Task: estimate the rev-vdW-DF2 on r2SCAN+rVV10 geometries result for one Ne atom in normal-density amorphous SiO2 generated by bond switching (bottleneck of one cell, ring = 7 Si + 7 O, d(bottleneck center–nearest atom) = 2.23 Å in the unperturbed host, guest–host d_min = 2.44 Å for Ne···O) (remark: the same calculation in r2SCAN+rVV10 missed its lab check on average over such films; the glass is a bond-switching model).
Answer: barrier to permeation (highest point of the easiest path through the glass, relative to the free gas) 0.43 eV and barrier to diffusion (highest point of the easiest path through the glass, relative to the lowest site) 0.53 eV

Task: estimate the rev-vdW-DF2 on r2SCAN+rVV10 geometries result for one H2 molecule in porous organosilicate glass (SiCOH) with two methyl groups to three Si (modelled as Si27C18O45H54) (at one cell's bottleneck, centred 2.77 Å from the nearest atom of the undisturbed glass, closest contact H to H 2.72 Å) (remark: not checked against measurements; the glass is a bond-switching model; the top is approximate, as no saddle converged).
Answer: barrier to permeation (highest point of the easiest path through the glass, relative to the free gas) -0.06 eV and barrier to diffusion (highest point of the easiest path through the glass, relative to the lowest site) 0.04 eV